First-principles data

| Compound | Space group | System | Theory | Remark | Result |
|---|---|---|---|---|---|
| A15 trimolybdenum silicide | - | Pt-on-Si substitution (PtSi), 1 in 8 | MACE-MPA-0 (machine-learned potential) | - | ΔE$_{sub}$ 0.90 eV |
| Hf$_{4}$FeGa | No. 124 | - | MACE-MPA-0 (machine-learned potential) | - | ΔH$_{f}$ -0.30 eV/atom |
| W$_{2}$MoVTe$_{8}$ | No. 25 | Fe-on-W substitution (Fe$_{W}$) (site 1 of 2), 1 in 4 | r²SCAN | - | density of states N(E) averaged over approximately E$_{F}$ ± 0.4 eV 0.291 states/eV per atom; DOS spin polarization near E$_{F}$ 14.24 %; total magnetic moment per cell 2.28 μ_B; maximum atom-resolved spin moment 2.385 μ_B |
| CaAsN | No. 11 | neutral vacant As site (VAs), 48-atom cell | PBEsol+SOC | doubtful: the moment doesn't fit the electron count, so bands are partly filled on this k-mesh | total magnetic moment per cell 0.675 μ_B; maximum atom-resolved spin moment 0.153 μ_B; largest single-atom μ$_{orb}$ (magnitude) 0.001 μ_B |
| Ta$_{8}$Ru | No. 139 | (110) facet, 13.8 Å film | r²SCAN | - | density of states N(E) averaged over approximately E$_{F}$ ± 0.2 eV 0.943 states/eV per atom |
| Cr3C | Pnma | (001) surface, 6.7 Å film | r²SCAN | - | γ$_{surf}$ 3.00 J/m2 |
| Ba$_{3}$SrNb$_{2}$O$_{9}$ | No. 164 | C-on-O substitution (CO) (6-fold site), 1 in 18 | r²SCAN | - | ΔE$_{sub}$ 8.19 eV |
| YZrCu$_{2}$Ga$_{2}$ | No. 187 | - | optB88-vdW | doubtful: it includes the strain energy of another functional's geometry | ΔH$_{f}$ -0.47 eV/atom |